Task: estimate the harmonic transition-state theory on optB88-vdW//rev-vdW-DF2 result for CHCCHCHC* → CCHCHC* + CH* on Ir(111) (remark: the same calculation in rev-vdW-DF2 missed its lab check on barriers; no saddle, as the path falls straight to the products).
Answer: log10 of the forward rate constant in s⁻¹ (200 °C) 2.8, log10 of the forward rate constant in s⁻¹ (300 °C) 4.5, log10 of the forward rate constant in s⁻¹ (400 °C) 5.8 and log10 of the backward rate constant in s⁻¹ (300 °C, per site at unit coverages) 2.0